First-principles data

DFT-PBEsol run on WMn4 (I4/m) finished: magnetic moment per atom = 0.85 μ_B/atom
DFT-PBEsol run on NbWSi3C5 (P3m1) finished: enthalpy of formation = 0.06 eV atom⁻¹
PET-OMat-S (machine-learned potential) run on Zr₃Pt₄As₄ (I4̄2m, tetragonal) finished: cell volume per atom = 21.4 Å³/atom
r2SCAN+D3(BJ)-ATM run on LiLa2TaO6 (P21/c), at 3 GPa finished: cell volume per atom = 12.5 Å³/atom